First-principles data

crystal, symmetry, functional, calculated VBM–CBM gap [eV]
rhombohedral PbHgBr2, "R-3m, No. 166", hybrid DFT (HSE06), 2.2
monoclinic CsKTl2Cl4, "P2/m, No. 10", hybrid DFT (HSE06), 4.1
monoclinic PaTcO5, "C2/c, No. 15", DFT (r2SCAN), 0.0
trigonal NaCaRuCl6, "P-31c, No. 163", hybrid DFT (HSE06), 2.2
orthorhombic BaPb4Te5, "Immm, No. 71", r²SCAN+rVV10, 1.4
monoclinic CeAc(BO3)2, "C2/c, No. 15", r²SCAN+U, 1.9
rhombohedral Cs2LiGa3F12, "R-3m, No. 166", hybrid DFT (HSE06), 8.0
tetragonal CaRh2Si2, "I4/mmm, No. 139", hybrid DFT (HSE06), 0.0
tetragonal Sr2Pt3GaSn4, "P-4m2, No. 115", DFT (r2SCAN), 0.0
tetragonal Mn2Co5SnB2, "P4/mbm, No. 127", DFT (r2SCAN), 0.0
K2MoF6, P-3m1, hybrid DFT (HSE06), 2.1
orthorhombic Ta3Nb13, "Amm2, No. 38", DFT (r2SCAN), 0.0
orthorhombic SrLa2Te3, "Immm, No. 71", hybrid DFT (HSE06), 0.0
Ba4As2O, Cmce, hybrid DFT (HSE06), 1.4
NaBS4O14, P21/c, hybrid DFT (HSE06), 7.9
Sr6AuN, C2/m, r²SCAN+rVV10, 0.0